DFT results

a single Ir adatom on Ir(111) with Si in a quarter of its top layer
functional: GGA-PBEsol
remark: not checked against measurements; probably depends on the cell's size; the added element's arrangement is assumed
activation energy for adatom exchange with a surface atom: 0.383 eV

single Mo_ad on Mo-substituted Cu(100) (top-layer Mo atomic fraction 0.25)
functional: RPBE
remark: not checked against measurements; the added element's arrangement is assumed
activation energy for adatom exchange with a surface atom: 0.232 eV